Simulation summary

interstitial O near the interface of amorphous Al2O3 on amorphous InGa3Zn2O8, 0.2 Å into the amorphous InGa3Zn2O8 from interface 1, bonded to 1 O at charge +2, bonded to 2 Ga + 2 Zn at charge -2
functional: hybrid DFT (HSE06)
remark: one site in one model; its depth differs with its charge
total spin magnetisation in charge state -2: 0.00 μ_B
length of the shortest bond formed by the O atom, with Ga, charge state -2: 1.907 Å
IAO atomic charge of O for the defect in charge state -2: -1.03 e

amorphous In-Ga oxide (In:Ga = 1:5), H on metal at an O vacancy holding one H (charge +1)
functional: HSE06 on r2SCAN geometries
remark: such values missed their lab check, which had only other elements; a learned potential made the glass; some sites aren't minima in HSE06; some sites include a lasting rearrangement of the glass
average absolute value of C_Q(²H) across 24 sites: 0.076 MHz
²H nuclear quadrupole coupling constant C_Q (absolute value, minimum over 24 sites): 0.042 MHz
unsigned quadrupolar coupling C_Q of the ²H nucleus, greatest value among 24 sites: 0.104 MHz
²H C_Q magnitude std. dev. (1σ, 24 sites): 0.013 MHz
mean abs(C_Q) of ²H over 5 sites coordinated by 1 Ga: 0.075 MHz
mean abs(C_Q) of ²H over 13 sites coordinated by 2 Ga: 0.079 MHz

InGaZnO4 (IGZO) [P2/m, #10], hydrogen–nitrogen defect pair (H_i–N_O), cation-ordered structure, O site coordinated by 2 Ga + 2 Zn, average distance 2.03 Å, total magnetic moment 1 μB for q = +3 and 0 μB for q = +2, metastable configuration for q = +2
functional: DFT (r2SCAN)
remark: one charge is never the lowest (negative U); the pair isn't bound at some charges; one charge would lose its carrier to a band; such energies were too low in their lab check
vertical optical emission energy, conduction band to defect, charge +3 before capture: 0.47 eV
vertical photoionization energy for hole emission from charge state +3: 1.32 eV

amorphous multicomponent oxide with In, Ga and Zn cations in a mole ratio of 1:1:4, O atom (neighbours Ga at 1.86 Å (which has 4 O), Zn at 1.93 Å (4 O), In at 2.13 Å (3 O); 2.64 Å from the defect) at an O vacancy (charge 0; the missing O was bonded to 1 In and 2 Zn; nearest metals Zn at 1.6 Å, Zn at 1.7 Å, In at 1.8 Å, Zn at 2.8 Å and In at 3.0 Å), 1 eV broadening, energies calibrated against the measured ZnO peak
functional: r2SCAN with half a core hole
remark: not checked against measurements; a learned potential made the glass
O K-edge σ_abs at peak 1 of 2: 1.28 Mb
X-ray absorption cross-section σ at the 2nd of 2 O K-edge peaks: 0.49 Mb

Pca2₁ Hf0.5Zr0.5O2 with Y on 9.38% and V on 9.38% of the cation sites, no applied stress, random alloy modelled by one Hf13Zr13Y3V3O64 SQS, single-domain, axis convention: 1 the longest axis, 3 parallel to P on the fluorite-referenced branch
functional: DFT (LDA)
remark: not checked against measurements; functionals disagree widely
d33,f piezo coefficient of a clamped thin film (c-axis direction): -4.36 pm/V

zincblende SiGe, vacancy–boron defect pair (V_Ge–B_Ge), atomically ordered alloy, net magnetization 1 μB/cell (q = 0), 0 μB/cell (q = -1)
functional: DFT (r2SCAN)
remark: the same atoms are lower as another defect; the spin is unsure; a lower electronic state was found; such energies were too low in their lab check
vertical optical emission energy, conduction band to defect, charge 0 before capture: 0.34 eV
vertical photoionization energy for hole emission from charge state 0: 0.43 eV

one Se atom on free-standing monolayer h-BN with a 21.8° tilt grain boundary of pentagons and heptagons containing N–N bonds, relaxed defect with distinct sides, one designated upper
functional: RPBE-D3(0) on r2SCAN+rVV10 geometries
remark: barely checked against measurements
binding energy at the most stable site (relative to the free atom, positive if bound): 1.46 eV
energy relative to an adatom on the pristine sheet, at its deepest site: -1.06 eV

rhombohedral LaAlO3 [R-3c], vacancy of Al, net spin 1 μB at charge -2 and 0 μB at charge -3
functional: DD-r2SCAN
remark: one charge is never the lowest (negative U)
(3-/2-) level relative to the valence band maximum: 1.32 eV
(3-/2-) level's depth below the conduction band minimum: 4.92 eV